First-principles data

Mo3Se2STe3, sheet by rSCAN (remark: doubtful: the cell and its end members may not have kept one structure) -> E_mix (reference: MoSeTe and MoSTe sheets of the same type) -3.333 meV atom⁻¹